Simulation summary

1. Mo2WS6, two-dimensional (2D) nanosheet: PBEsol E_vac − E_CBM 4.15 eV